Q: What does r²SCAN give for PtAu3Al8 (Pm-3m)?
A: The crystal density is 7.76 g cm⁻³, the energy above the lowest-energy combination of other phases is 0 meV/atom, the cohesive energy is 4.34 eV atom⁻¹ and the total density of states (TDOS) at EF is 0.31 per eV per atom.